First-principles data

At the rev-vdW-DF2 level, the reaction SiH3CH3* → CH3* + SiH3* on Ni/Si-terminated NiSi(111) precovered with 0.6 iPr-dad per nm² (1.54 nm² cell, iPr-dad: 1,4-diisopropyl-1,4-diazabutadiene) (remark: a lower path, on which other bonds change too, may exist) shows a C-Si bond length in the transition state (breaking bond) of 2.21 Å, a ν_imag of the transition state (magnitude, slab frozen) of 502 cm⁻¹, a net QTAIM charge on the adsorbate in the transition state of -0.20 e and a zero-point energy correction to the forward activation energy of -0.06 eV.